Calculated properties

Bi6OsO12 (P-1) | r²SCAN | calculated band gap: 0.0 eV
β-GaO(OH) | r²SCAN | shear modulus: 101 GPa | Young's modulus: 249 GPa